I8BrCl3 (P1), -0.75% equibiaxial strain in (100)
functional: r2SCAN+D3(BJ)
remark: without LO-TO splitting
highest optical phonon frequency at Γ: 313 1/cm

ordered Si0.5Ge0.5 (Imm2), at p = 2 GPa
functional: GFN1-xTB (tight binding)
cell volume per atom: 23.7 Å³/atom

NiCuAl2 (Cm)
functional: SevenNet-0 (machine-learned potential)
formation energy per atom: -0.44 eV/atom

RuPt2Al4 (R-3m)
functional: DFT-PBEsol
B0: 177 GPa

In2Al2GaSb4As (Imm2)
functional: r2SCAN+D3(BJ)-ATM+SOC
cell volume per atom: 29.8 Å³/atom

SnHfO3 (R3m), -1.5% equibiaxial strain in (0001)
functional: DFT-PBEsol
ε(0): 25.7

Mo3Mn (Cmmm)
functional: HSE03
remark: doubtful; without LO-TO splitting
highest optical phonon frequency at Γ: 262 1/cm

CsRbCaBrI3 (Imm2)
functional: DFT-PBEsol
formation energy per atom: -1.82 eV/atom

WRhCu2 (P4/mmm)
functional: DFT-PBEsol
cell volume per atom: 13.1 Å³/atom

YAlV2O8 (I-4)
functional: DFT (r2SCAN)
remark: without LO-TO splitting
highest optical phonon frequency at Γ: 861 1/cm

CdBe6S7 (R3m)
functional: DFT-PBEsol
mh* (harmonic average over directions): 0.715 mₑ
polycrystalline shear modulus in the Voigt-Reuss-Hill approximation: 51.75 GPa
VRH Young's modulus: 129.9 GPa
stiffness matrix element C11: 161.3 GPa
stiffness matrix element C12: 49.21 GPa

Hg4BrCl5I2 (Fmm2)
functional: PBEsol+D3(BJ)
remark: doubtful: it includes the strain energy of another functional's geometry
energy of mixing ΔE_mix (reference states: Hg2Br3I and Hg2Cl3I, both in space group Pmm2): 4.041 meV atom⁻¹

SrCaIr4Ge4 (Cmmm), +1.5% biaxial strain in the (001) plane, other dimensions held
functional: DFT (r2SCAN)
DOS near EF (about ±0.2 eV): 0.252 states/eV per atom
strain energy Es: 6.920 meV atom⁻¹
average in-plane stress (σxx + σyy)/2 (tensile > 0): 3.815 GPa

YAuAgIn (F-43m)
functional: DFT (r2SCAN)
a: 6.943 Å
density: 10.09 g/cm³
mean NN distance: 3.006 Å

BaSrCu2Sb2 (Imm2)
functional: SevenNet-l3i5 (machine-learned potential)
polycrystalline shear modulus in the Voigt-Reuss-Hill approximation: 20.78 GPa
VRH Young's modulus: 54.09 GPa
maximum phonon frequency at Γ (simulation cell): 155.8 1/cm
energy of mixing ΔE_mix (reference states: BaCuSb and SrCuSb, both in space group P63/mmc): 3.408 meV atom⁻¹
νH: 0.301
vL (polycrystal): 3.526 km/s

TiAl4 (I4/m)
functional: hybrid DFT (HSE06)
theoretical band-gap energy: 0.00 eV

TaV2Ru3Co3Pt3 (P-1)
functional: HSEsol
cell volume per atom: 12.8 Å³/atom

Pt2P3N (P2_1)
functional: DFT-PBEsol
cell volume per atom: 13.9 Å³/atom

InAl5Sb6 (C222)
functional: PET-OMAD-S (machine-learned potential)
polycrystalline shear modulus in the Voigt-Reuss-Hill approximation: 27.88 GPa
VRH Young's modulus: 70.63 GPa
νH: 0.267
Vickers hardness HV from an empirical formula: 4.210 GPa
vL (polycrystal): 4.397 km/s
polycrystalline shear wave velocity: 2.480 km/s

γ′-Ni3Al, +0.8% equibiaxial strain in (001)
functional: MACE-MPA-0 (machine-learned potential)
lowest zone-center optical phonon frequency (negative if imaginary): 175.5 1/cm

ordered GeBiTe0.5Se2.5 (Cm)
functional: Hartree-Fock+SOC
remark: doubtful: it includes the strain energy of another functional's geometry
energy of mixing ΔE_mix (reference states: GeBiTe3 and GeBiSe3, both in space group P-31m): 1.580 meV atom⁻¹

Cu3Au-type PtCu3, +1.2% equibiaxial strain in (001)
functional: DFT-PBEsol
cell volume per atom: 12.4 Å³/atom

ScBiS2 (C2/c), -0.8% uniaxial strain parallel to [010]
functional: DFT-PBEsol
DOS near EF (about ±0.2 eV): 0.134 states/eV per atom
strain energy Es: 0.335 meV atom⁻¹
σ (uniaxial, tension positive): -0.530 GPa

Rb2Ra2SO2 (C2/m)
functional: DFT (LDA)
energy of mixing ΔE_mix (reference states: Rb2Ra2O3 and Rb2Ra2S3, both in space group C2/m): -6.577 meV atom⁻¹

Ca2CdTeO6 (R3)
functional: DFT-PBEsol
ε(0): 12.9

In3BP4 (Amm2)
functional: DFT (r2SCAN)
formation energy per atom: -0.10 eV/atom

TaNbWAg3 (Pm)
functional: hybrid DFT (HSE06)
theoretical band-gap energy: 0.00 eV

Ag3Cu5 (Cmmm)
functional: DFT-PBEsol
formation energy per atom: 0.10 eV/atom

Y3ScAu4 (P4/mmm)
functional: hybrid DFT (HSE06)
formation energy per atom: -0.88 eV/atom

ordered Ga0.25Sc0.25In0.5N (Cm)
functional: DFT-PBEsol
remark: without LO-TO splitting
highest optical phonon frequency at Γ: 597 1/cm

Sn2CGe (P-4m2)
functional: hybrid DFT (HSE06)
DOS near EF (about ±0.2 eV): 0.020 states/eV per atom

CsNaOsO4 (I-4), lattice fixed to that of RbNaOsO4
functional: MACE-MPA-0 (machine-learned potential)
lowest zone-center optical phonon frequency (negative if imaginary): 73.25 1/cm